Simulation summary

Task: estimate the r²SCAN result for Rh4ScSn7 (space group Imma) (middle impurity pair).
Answer: minimum Sc–Sc separation 4.756 Å